DFT results

monoclinic HfO2 (space group P21/c), Zr on Hf's site next to Zr on Hf's site, charge 0, atom: O with 2 Zr at 2.15 to 2.25 Å and 2 Hf at 2.16 to 2.23 Å, 2.2 Å from the defect / HSE06 ΔSCF on r2SCAN geometries (remark: such values missed their lab check) / O 1s XPS chemical shift vs. the equivalent site in the defect-free crystal 0.00 eV / O 1s XPS chemical shift vs. the mean of all oxygen sites in the defect-free crystal 0.26 eV
amorphous SiO2 with 4.1 OH per nm², reaction O-H* + O-Cu(acac)* → (O)2Cu* + Hacac (later ligand exchange; following O-H* + Cu(acac)2 → O-Cu(acac)* + Hacac; the grafted Cu is bonded to one O and one OH of the surface), 1.45 nm² cell / transition-state theory on HSE06-D3(BJ)//r2SCAN+rVV10 (remark: r2SCAN+rVV10 missed its lab check on barriers; may be largely strain; one patch of a glass that a learned potential made; the products lie above the transition state) / log₁₀ of the first-order rate constant for barrier crossing at 100 °C, in s⁻¹ 2.4 / log₁₀ of the first-order rate constant for barrier crossing at 200 °C, in s⁻¹ 4.4 / log₁₀ of the first-order rate constant for barrier crossing at 300 °C, in s⁻¹ 5.8 / log₁₀ of the first-order rate constant for barrier crossing at 400 °C, in s⁻¹ 6.7